Computed values

Task: estimate the r2SCAN meta-GGA result for 2H-SiC in P6_3mc (remark: signs depend on the cell's orientation).
Answer: EO coefficient r13 0.11 pm/V